Calculated properties

* methyl-terminated OSG (SiCOH) with Me/Si = 1.0 (Si₂₂C₂₂O₃₃H₆₆ cell), reaction Si-CH3 + CH3OH → Si-OCH3 + CH4 of one molecule with one Si-CH3 bond, product state for one representative 1.86 Å Si–C bond, attacked Si initially coordinated by 2 O and 2 C, leaving C by 3 H and 1 Si at 110°, 111° and 112° to that bond: r2SCAN+rVV10 (remark: the glass is a bond-switching model) Si···O separation of the attacked centre and the guest molecule's O 1.64 angstrom
* reaction Al(C2H5)2(Cp)* → Al(C2H5)2* + (Cp)* on Al-terminated Ni2Al3(10-11): RPBE//rev-vdW-DF2 (remark: an adsorbate's ring lies on the surface, and has nearly left its metal; the barrier may be too low, as DFT didn't follow the whole path) forward barrier E_a,fwd, referenced to the adsorbed reactant 0.39 eV
* (001)-oriented polar orthorhombic Hf₀.₅Zr₀.₅O₂ (space group Pca2_1) between short-circuited (110)-oriented molybdenum electrodes, 8 cation planes thick, ordered alloy, bcc Mo strained to fit the film, abrupt single-domain model, polarization counted from cubic fluorite, with Ti in place of the metal of the electrode's first plane at its top interface, at the top electrode: r2SCAN+rVV10 (remark: this method missed its lab check; a band edge is near the Fermi level in r2SCAN+rVV10, so carriers may spill into the film; electrons in the film probably pin an interface's barrier; includes any change in the interface's bonding) n-type Schottky barrier for P away from the electrode relative to P toward it 0.75 eV
* Bi at the Σ7 (111) twist grain boundary in fcc Cu, substituting on the most open Cu site, one solute atom per 1.16 nm²: DFT-r2SCAN (remark: this method missed its lab check) segregation energy ΔE_seg from a bulk Cu substitutional site (negative if bound) -0.53 eV